TiCl$_{4}$* → TiCl$_{3}$* + Cl* on Si-terminated C54-TiSi$_{2}$(111) with 17.6 H/nm² preadsorbed, A = 1.36 nm² by RPBE//rev-vdW-DF2 (remark: the layer has a lower arrangement that the search missed; the barrier may be too high, as the path starts above the reactants' lowest state; the surface itself rearranges; the search may have missed a lower arrangement of the layer; may include a further rebuilding of the surface) => E$_{TS}$ relative to the gas-phase reactant 1.37 eV